According to PBEsol, a neutral Co monovacancy (site 2 of 4) in rhombohedral Ti3TaCo8 (R3m, #160) (supercell size: 36 atoms, reference: pure elements) has a defect formation energy of 2.09 eV.